Simulation summary

We ran B3LYP-D4/C-PCM on the first intermediate in the aqueous cleavage of the Si-Si bond of Si(SiH3)2(OH)-SiH3 (a cluster model of silicon) by HF2⁻ (4 further explicit waters, etchant at 1 mol/L, associative path; at this point: adduct) and found that its interatomic distance r(Si-Si) for the bond to the departing group is 2.350 angstrom, its new Si–F bond length is 1.851 angstrom and its angle between the newly bound group and the leaving group at the reaction center is 86 °.
When the gas-phase ion-pair formation e⁻ + MnMe(CO)4 → MnMe(CO)3⁻ + CO⁺ + e⁻ is calculated with PBE0-D3(BJ)//ωB97X-D3(BJ) (remark: not checked against measurements; the double hybrid and the other functionals disagree), the 0 K thermochemical threshold energy is 13.64 eV.
When [Ba(H₂O)₉]²⁺ + C₂H₆O₇P₂²⁻ = [Ba(C₂H₆O₇P₂)(H₂O)₆] + 3 H₂O (aqueous) (ligand, in any protonation state: 1-hydroxyethane-1,1-diphosphonate) is calculated with ωB97M-V/SMD//B3LYP-D4 with no outer waters (remark: this method missed its lab check; the method's mean absolute error on like measurements is 8.1 log units), the decadic logarithm of the complexation constant at 25 °C is 9.1 and the ΔrG⦵(25 °C) is -52.1 kJ/mol.
We ran r2SCAN meta-GGA on the NiAl(110) substrate (structure type CsCl) with a thin liquid-quenched Ta film on top (layer with 26 atoms nm⁻², mean of 2 structures, cell cross-section 93 Å²) (remark: a learned potential made the layer) and found that its mean Al-Ta bond length at the interface with the substrate, added-atom bonds only is 2.84 angstrom and its mean Ni-Ta bond length at the interface with the substrate, added-atom bonds only is 2.79 angstrom.
We ran ωB97X-D3(BJ) on gaseous SiH3(SH)⁻ (doublet, anion of: (sulfanyl)silane) (remark: the ion is at best metastable) and found that its shortest center-to-ligand Si-H distance is 1.505 angstrom, its max. central atom-ligand distance d(Si-H) is 1.565 angstrom, its Si-S internuclear distance is 2.482 angstrom, its minimum bond angle θ(H–Si–H) is 98 °, its ∠(H–Si–H)_max is 105 ° and its min ∠H-Si-S is 90 °.
We ran DD-PBE0 on HSE06 geometries on the germanium-vacancy pair (Ge(Si)–V(O)) in alpha-quartz silica (+1 charge state, S = 1/2, symmetry close to C1) (remark: this charge is never the stable one) and found that its spin population summed over all Ge atoms is 0.67 electrons, its spin population summed over all O atoms is 0.32 electrons and its spin population summed over all Si atoms is 0.02 electrons.
When a Zn atom (bonded to 4 O at 1.88 to 2.14 Å) in In-Ga-Zn oxide (amorphous, 1:1:2 metal atomic ratio) (pristine structure from quench run 2) is calculated with r2SCAN meta-GGA (remark: such values missed their lab check; a learned potential made the glass; the sign means little, as η is near 1), the electric quadrupole interaction constant C_Q(⁶⁷Zn) is 25.0 MHz and the electric-field-gradient (EFG) asymmetry η is 0.97.
We ran PW6B95-D3(BJ)//ωB97X-D3(BJ) on the gas-phase protolysis Mo(CH2CHCH2)Cp(CO)2 + HCOOH → Mo(HCOO)Cp(CO)2 + CH3CHCH2 (remark: the same calculation in ωB97M-V missed its lab check on activation energies; a lower saddle may exist) and found that its 298 K activation enthalpy for the singlet channel measured from the separated-reactant asymptote is 116.8 kJ/mol.
When polar orthorhombic (Pca21) HfO₂ with Al on 6.25% of the cation sites and compensating vacancies on 1.56% of the O sites ((111) layer strained biaxially by +1%, random alloy modelled by a single Hf₃₀Al₂O₆₃ SQS, no domain walls, long axis as 1 and polarization direction as 3, fluorite taken as the nonpolar reference) is calculated with r2SCAN meta-GGA (remark: not checked against measurements), the d33,f (clamped film, out-of-plane) is -2.04 pm/V.
When Cl at the Ir/β-Si₃N₄ coincidence phase boundary, (111) plane of Ir against (0001) plane of β-Si₃N₄ (solute on the most open Ir site, one per 1.60 nm², 25:3 cell match, 30° rotation, Si₃N₄ strain 3.2% and 3.2%) is calculated with r2SCAN meta-GGA (remark: not checked against measurements; an idealized interface, with no sites tried inside the Si3N4; the solute relaxes over 1 Å off that site), the E_seg vs. substitutional solute in bulk Ir (E_seg < 0: segregation favored) is -3.64 eV.
We ran r2SCAN+rVV10 on zinc-blende-type AlN alloyed with Zn and Zr at cation fractions of 16.7% and 16.7%, respectively (zero pressure, one Al₃₂Zn₈Zr₈N₄₈ SQS) and found that its average effective coordination number of N is 3.8 and its mean bond length around N is 1.939 angstrom.
We ran HSE06 at r2SCAN's lattice on interstitial C next to interstitial C in diamond cubic Si (Fd-3m) (charge -1, C2h symmetry, local vibrational mode: the 3rd highest of 5) and found that its ω_harm (64-site cell, 1 k-point) is 782 1/cm.